GGA-PBEsol predicts that orthorhombic AgCu2AsSe4 (space group Fmm2) has an electronic DOS in a window of about ±0.4 eV centered on the Fermi energy of 0.319 states/eV per atom.

LDA gives monoclinic ordered In0.5Ga0.125Al0.375N (space group Cm) a calculated max. energy gap near EF of 0.845 eV and a calculated energy gap between occupied and unoccupied states of 0.845 eV.

AM05 gives Hg replacing Au (next to 2 Au, 2 In and 6 Ni) in monoclinic Ni2Au2In (space group C2/c) (on 1 of 12 sublattice sites) (remark: doubtful: it includes the strain energy of another functional's geometry) a ΔE_sub of -0.5 eV.

OFR2 gives orthorhombic Fr9Bi2Sb (space group Immm) an electronic DOS in a window of about ±0.4 eV centered on the Fermi energy of 0.671 states/eV per atom.

HSE predicts that NbVGe2Sb2 (space group P4mm) has an electronic DOS in a window of about ±0.4 eV centered on the Fermi energy of 0.191 states/eV per atom.

LDA predicts that the (11-20) face of rhombohedral ordered In0.2Ga0.8As0.2Sb0.8 (space group R3m) (8.6-Å-thick slab) (remark: doubtful: it includes the strain energy of another functional's geometry) has a surface energy γ of 0.6 J/m².

r²SCAN predicts that the (10-10) surface of Ti2Si (space group P-62m) (11.8 Å film) has a surface energy γ of 2.5 J/m².

r²SCAN predicts that the (110) face of cubic Pd2AuBi (space group Fm-3m) (9.3-Å-thick slab) has an E_vac − EF of 4.6 eV.

LDA predicts that a (10-11) surface slab of AgCu2Sn4 (roughly 7 angstroms thick, using the ordered phase's crystallographic axes, outermost tin atoms replaced by indium) (remark: doubtful) has an electronic DOS in a window of about ±0.2 eV centered on the Fermi energy of 0.526 states/eV per atom.

HSEsol gives the (11-20) surface of Ga5N2PAs2 (space group R3m) (7.3 Å film) a calculated band gap of 1.6 eV.

rev-vdW-DF2 gives a neutral vacant Mo site (site 1 of 2) in trigonal NbW3Mo2C3 (space group P3m1) (36-atom simulation cell, with respect to the elemental phases) (remark: doubtful: it includes the strain energy of another functional's geometry) a defect formation energy of 3.8 eV.

r²SCAN gives hexagonal Co2PdNi (space group P-6m2) a longitudinal acoustic velocity (polycrystalline average) of 5.580 km/s, a vt (polycrystal) of 2.711 km/s and a θD^el of 397.1 K.

r²SCAN+SOC gives a neutral Ta vacancy (site 2 of 3) in Ta6CN2 (space group P-3m1) (36-atom cell) an electronic DOS in a window of about ±0.4 eV centered on the Fermi energy of 0.379 states/eV per atom.

N12 gives neutral O in an interstitial position in tetragonal WPt2Cu (space group P4/mmm) (supercell size: 32 atoms) an electronic DOS in a window of about ±0.4 eV centered on the Fermi energy of 0.535 states/eV per atom.

r²SCAN gives trigonal Cd2ZnS2Te (space group P3m1) a formation energy of -0.7 eV per atom.

HSE03 gives the (10-10) face of trigonal LaScNi2Sn2 (space group P-3m1) (11.5-Å-thick slab) an electronic DOS in a window of about ±0.2 eV centered on the Fermi energy of 0.622 states/eV per atom.

HSE predicts that a neutral vacant Sc site (site 3 of 3) in tetragonal Sc5AuAl4 (space group P4/mmm) (supercell size: 40 atoms) has an electronic DOS in a window of about ±0.4 eV centered on the Fermi energy of 0.400 states/eV per atom.

r²SCAN predicts that Au replacing Ag in chalcopyrite silver gallium sulfide (space group I-42d) (on 1 of 8 sublattice sites) has a ΔE_sub of 0.8 eV.

HSE gives the (001) face of orthorhombic Ra2PdO3 (space group Immm) (20.2-Å-thick slab) a VBM depth below vacuum of 2.8 eV.

HSE predicts that Sn replacing vanadium in orthorhombic NaCaVO4 (space group Cmcm) (on 1 of 4 sublattice sites) has a ΔE_sub of 7.7 eV.

HSE gives a neutral P-on-Ag antisite in Ca2AgZn2P3 (space group P63/mmc) (48-atom cell) a calculated energy gap between occupied and unoccupied states of 0.064 eV.

GGA-PBEsol gives Ge replacing C in rhombohedral Zr8C3N4O (space group R-3m) (on 1 of 6 sublattice sites) an electronic DOS in a window of about ±0.4 eV centered on the Fermi energy of 0.289 states/eV per atom.

GGA-PBEsol gives the (11-20) face of trigonal Sc3HfC2Sb2 (space group P3m1) (5.1-Å-thick slab) a surface energy γ of 1.8 J/m².

PET-MAD-S 1.6 (machine-learned potential) predicts that Sc8Ag3AuHg2Al2 (space group Cm) has a compression modulus of 82 GPa.

r²SCAN+rVV10 predicts that Si replacing In (site 2 of 5) in trigonal In5GaSe6 (space group P3m1) (on 1 of 20 sublattice sites) has a ΔE_sub of 2.0 eV.

GGA-PBEsol gives the (010) face of orthorhombic Mn3Ru2CoAs3 (space group Amm2) (11.0-Å-thick slab) a magnetic moment of 1.3 Bohr magnetons per atom.

r²SCAN+SOC gives the (101) face of tetragonal Ti4WGe3 (space group I4/mcm) (4.5-Å-thick slab) an electronic DOS in a window of about ±0.2 eV centered on the Fermi energy of 0.882 states/eV per atom.

HSE gives the (101) face of tetragonal PtCu4 (space group I4/mmm) (10.8-Å-thick slab) (remark: doubtful: it includes the strain energy of another functional's geometry) a surface energy γ of 1.6 J/m².

r²SCAN gives Co replacing Pd in tetragonal PdTeI (space group P4_2/mmc) (on 1 of 8 sublattice sites) an electronic DOS in a window of about ±0.4 eV centered on the Fermi energy of 0.258 states/eV per atom.

HSE predicts that the (110) face of tetragonal Mg4Ag5Sn (space group P4/mmm) (4.8-Å-thick slab) has a calculated band gap of 0.0 eV.

HSE gives the (001) face of monoclinic YNiAu (space group P2_1/c) (3.4-Å-thick slab) an electronic DOS in a window of about ±0.2 eV centered on the Fermi energy of 0.461 states/eV per atom.

HSE gives neutral antisite Ga on the As sublattice (site 3 of 3) in tetragonal Ga6PAs5 (space group P-4m2) (supercell size: 24 atoms) (remark: doubtful) a calculated max. energy gap near EF of 0.996 eV.